Simulation summary

- IrRh2Al3 (P4/mmm), neutral Ir-on-Al antisite (next to 8 Rh), 24-atom cell, from the pure elements: DFT (r2SCAN) formation energy 3.88 eV
- Y8SnSb3Te4 (R-3m, #166), neutral antimony vacancy (V_{Sb}), 32-atom supercell, elemental reference states: hybrid DFT (HSE06) (remark: doubtful: it includes the strain energy of another functional's geometry) formation energy 3.99 eV
- Pb4Cd3S7 (Cm), neutral Cd-on-Pb antisite (site 3 of 4), 42-atom cell, from the pure elements: DFT (r2SCAN) formation energy -0.05 eV
- Y4Ge7 (P21), neutral Ge vacancy (site 1 of 4), 44-atom cell, Y-rich: optB88-vdW (remark: doubtful: it includes the strain energy of another functional's geometry) formation energy -1.30 eV
- GaB3N2P2 (Cm, #8), neutral boron antisite on the gallium site (B_{Ga}) (3-fold site), 32-atom supercell, elemental reference states: r2SCAN+SOC (remark: doubtful: it includes the strain energy of another functional's geometry) formation energy -0.04 eV
- RuCo2Cu (P4/mmm), neutral Ru-on-Cu antisite, 32-atom cell, from the pure elements: MACE-MPA-0 (machine-learned potential) formation energy -0.43 eV
- SnSCNF (Pnma), neutral Sn vacancy, 40-atom cell, from the pure elements: rVV10 formation energy 4.00 eV
- GaAl5PAs5 (R3), neutral Al vacancy (site 3 of 3), 24-atom cell, from the pure elements: MACE-MPA-0+D3(BJ) (machine-learned potential) formation energy 3.81 eV
- LiLaC2O6 (C2/c, #15), neutral oxygen self-interstitial (O_{i}), 40-atom supercell, elemental reference states: DFT (PBEsol) formation energy 1.57 eV
- Ti2MoBi (P4/mmm), neutral Ti-on-Mo antisite, 32-atom cell, from the pure elements: TM (remark: doubtful: it includes the strain energy of another functional's geometry) formation energy -0.22 eV
- Ag2RhBr6 (P-31m), neutral Br vacancy, 27-atom cell, from the pure elements: r2SCAN+rVV10 (remark: doubtful: it includes the strain energy of another functional's geometry) formation energy 1.66 eV
- Ti2PBi (P63/mmc), neutral H interstitial, 32-atom cell, from the pure elements: hybrid DFT (HSE06) (remark: doubtful: it includes the strain energy of another functional's geometry) formation energy 0.82 eV
- TlCdSb (Pnma), neutral Cd-on-Tl antisite, 24-atom cell, from the pure elements: DFT (r2SCAN) (remark: doubtful: it relaxed to a cell whose proportions differ from the given one's by over 8%) formation energy 0.77 eV
- TaNb2WSe8 (Pmm2), neutral Se vacancy (next to 1 Nb and 2 Ta), 24-atom cell, from the pure elements: HSE06+D3(BJ) (remark: doubtful: it includes the strain energy of another functional's geometry) formation energy 2.84 eV
- Ca6Pd2Ge (P31m, #157), neutral palladium vacancy (V_{Pd}), 27-atom supercell, elemental reference states: PET-MAD-S 1.6 (machine-learned potential) formation energy 1.58 eV
- CdHgGeSe4 (I-4, #82), neutral cadmium antisite on the mercury site (Cd_{Hg}), 35-atom supercell, elemental reference states: AM05 (remark: doubtful: it includes the strain energy of another functional's geometry) formation energy -0.33 eV